Compound & System & Theory & Remark & Energetically favoured charge state with E_F at the top of the Si0.75Ge0.25 valence band [e] & Stable charge state at the CBM of Si0.75Ge0.25 [e] \\
\hline
S on Si's site near the interface of pseudomorphic Si0.75Ge0.25 on Si(001) & d_int = 3.4 Å (in Si, from interface #1) & HISS & one site in one model; shallow levels aren't counted & 2 & 0.00 \\
N on Si's site near the interface of SiO2 on Si0.75Ge0.25(001) strained to Si & 3.8 Å deep in Si0.75Ge0.25, measured from interface 1 & HISS & one site in one model; shallow levels aren't counted & 0.00 & -1 \\